* fluorinated wurtzite ZnO(10-10), with 11.9 F per nm², Cl atom (bonded to 2 Zn of the surface) of reacted HfCl4 (split into Cl3Hf (on F, O and Zn) and Cl (on Zn)), coverage = 0.75/nm2: r2SCAN+rVV10 (remark: the surface is metastable, as it has a lower form; other products may be lower) min. Cl-Zn bond length (to surface) 2.26 Å, longest Cl–Zn bond length to the surface 2.30 Å, vertical offset Δz from the highest non-H atom of the pre-adsorption surface 0.5 Å